Calculated properties

| compound | space group | system | theory | remark | result |
|---|---|---|---|---|---|
| GaP | F-43m | Be_Ga at the perfect screw dislocation, Burgers vector 1/2⟨110⟩, line along ⟨110⟩, core structure: glide set, reconstructed with a double period, one defect per 15.4 Å of line | dielectric-dependent r²SCAN hybrid on r²SCAN geometries | the same calculation in r2SCAN missed its lab check in Si | defect–dislocation interaction energy at defect charge q = -1, with attraction counted as positive 0.11 eV |
| bare Ru(0001) surface | - | reaction Hf(MeCp)2Me(OMe) → C14H19HfO* + H* (by C-H scission; Hf(MeCp)2Me(OMe) = methoxo(methyl)bis(methylcyclopentadienyl)hafnium) at a full inhibitor layer of (dimethylamino)trimethylsilane (bound by SiMe3(NMe2) → SiC5H14N* + ½ H2; 1.9 per nm²), less one molecule per cell,, 1.57 nm² supercell, gas pressure 10 Pa | transition-state theory on optB88-vdW//r²SCAN+rVV10 | not checked against measurements; an unconfirmed saddle; other bonds change too; the inhibitors move aside, over an unknown barrier; with estimated vibrations | log10 of the net rate per site in s⁻¹ at 150 °C, ignoring competing reactions 4.1; log10 of the net rate per site in s⁻¹ at 250 °C, ignoring competing reactions 4.1; log10 of the net rate per site in s⁻¹ at 350 °C, ignoring competing reactions 4.0 |
| molybdenum interstitial in amorphous Zn₂SiO₄ | - | ε_F = E_g/2, referenced to the VBM | DD-PBE0 on r²SCAN geometries | not checked against measurements; a learned potential made the glass; a higher charge may be more stable | charge state with the lowest formation energy 3 e |
| trisilylamine adsorbed on amorphous HfO2 with 6.7 OH per nm² | - | not dissociated, surface concentration 0.84E14 cm-2 | r²SCAN+rVV10 | one small patch, and a learned potential made the glass | substrate deformation energy E_def,sub 0.03 eV; adsorbate contribution to the deformation energy 0.05 eV; adsorbate-surface interaction energy E_int at the adsorbed geometry -0.91 eV; nonlocal dispersion contribution to the adsorption energy -0.50 eV |
| Si | - | C_{Si}-N_{Si} associate, charge 0, spin 1/2, about C3v symmetry, nucleus: Si with 4 Si at 2.35 to 2.38 Å, 3.38 Å from the atom with the most spin, mean of 3 alike | PBEsol on HSE06 geometries | sensitive to the k-mesh; rough, as it's sensitive to the k-mesh; the isotropic part lacks core polarization | isotropic hyperfine interaction with the ²⁹Si nucleus -15.3 MHz; axial spin-dipolar term b of the ²⁹Si A-tensor (A∥ = a_iso + 2b) -4.01 MHz |
| C6* (chain) → CCCCC* + C* on Al-terminated RuAl(100) | - | chain-C6: a chain of bare carbon atoms | rev-vdW-DF2 | this method missed its lab check | forward barrier E_a,fwd, referenced to the adsorbed reactant 1.64 eV |
| barium-doped HfO₂ in the polar Pca2_1 phase, Ba on 9.38% of cation sites with compensating V_O on 4.69% of O sites | - | cell relaxed to zero stress, single Hf₂₉Ba₃O₆₁ SQS, lowest-energy polarization inversion path found with no imposed uniformity, 32 f.u. | r²SCAN | not checked against measurements; a more distorted form of the stress-free polar phase is lower | transition-state energy for polarization switching, relative to the initial polar state 3.4 meV per formula unit |
| Mo | - | Ag–vacancy pair moving on the Mo sublattice, path: the lowest for long-range travel | GGA-PBEsol | - | diffusion barrier 1.34 eV |
| perovskite CaTiO₃:Hf (1 Hf_Ti per 8 f.u.) | - | stress-free, space group P1, pseudocubic axes a ≤ b ≤ c, single domain at 0 K and fixed strain | LDA | the same calculation in r2SCAN+rVV10 missed its lab check; functionals disagree on how polar it is; the cell is polar, so this may be a frozen ferroelectric's response; r2SCAN+rVV10 overestimates undoped CaTiO3's permittivity | lowest principal static dielectric constant 167; middle eigenvalue of ε_static 196; static relative permittivity ε_r (maximum principal value) 267 |
| zinc-blende BP | F-43m | Mo_{B}, charge state +1, 2 unpaired electrons, free-carrier scattering neglected, defect concentration 1 × 10²⁰ cm⁻³ | r²SCAN + T-matrix and Boltzmann transport | this method missed its lab check on dopants that give free carriers; leaves out scattering by the defect's spin or reorientation | relative reduction in κ_ph (300 K) 73 %; 1/κ_defective − 1/κ_pristine at room temperature 5.8 m K/kW |
| amorphous InGaZnO4 (cooled at 270 K/ps) | - | Ga atom (bonded to 5 O; 2.73 Å from the defect) at an O vacancy (charge 0; the missing O was bonded to 1 Ga and 2 Zn; nearest metals Ga at 1.5 Å, Zn at 1.7 Å, Zn at 1.9 Å, Ga at 2.7 Å and Ga at 2.7 Å) | HSE06 on r²SCAN geometries | such values missed their lab check; a learned potential made the glass; includes a lasting rearrangement of the glass; the sign means little, as η is near 1 | ⁷¹Ga quadrupolar coupling constant C_Q -13.8 MHz |
| gas-phase ligand exchange Si(CH3)3(N(CH3)2) + AlCl3 → SiCl(CH3)3 + Al(N(CH3)2)Cl2 | - | - | r²SCAN-D4//ωB97X-D3(BJ) | not checked against measurements; the saddle lies below the separated products | enthalpy of the singlet transition state relative to the separated reactants at 298 K -14.0 kJ mol⁻¹ |
| amorphous Al₂O₃ surface bearing 7.2 OH groups per nm² | - | GaCl3 adsorbed, 1.11 nm² of surface per supercell | r²SCAN+rVV10 | includes a surface proton's move; one patch of a glass that a learned potential made; the slab has a lower form | minimum interatomic distance between Ga of the adsorbed molecule and O of the substrate surface 1.90 Å; minimum interatomic distance between Cl of the adsorbed molecule and H of the substrate surface 2.38 Å; max. Δd/d_0 of the molecule's Ga-Cl bonds on adsorption 4 %; net charge of the adsorbed molecule by Bader charge analysis -0.12 e |
| Si dangling bond backed by two Si and one Ge near the interface of the HfO₂/SiO₂ stack on Si₀.₇₅Ge₀.₂₅(001) strained to Si | - | 0.4 Å into the Si0.75Ge0.25 from interface 1, the upper (001) face of Si0.75Ge0.25 against SiO2, total charge 0, reaction: Si• + H2O → Si-OH + H | r²SCAN | one path at one site in one model; the released atom ends up bonded, not free; an end point may not be fully relaxed; not checked against measurements | energy at the top of the minimum-energy path relative to the unreacted neutral dangling bond and isolated H₂O 0.71 eV |
| TiO₂ in its rutile form | - | (101) film strained 25% of the way to the lattice of MoO2, space group P1, the ideal rutile cell's axes | GGA-PBEsol | not checked against measurements; its symmetry isn't settled; undoped rutile TiO2 comes out much too soft | average polar displacement of Ti along a 0.000 Å; b component of the average Ti polar displacement 0.000 Å; site-averaged Ti polar displacement δ_c 0.000 Å; polarization P from ionic displacements and formal charges 0.1 μC/cm² |
| Kr–Lu pair (neutral atoms, isolated) | - | energies in the center-of-mass system, collision at zero impact parameter, lowest state found | scalar-relativistic CCSD(T) | not checked against measurements | apsis of the collision at 1000 eV 0.679 Å |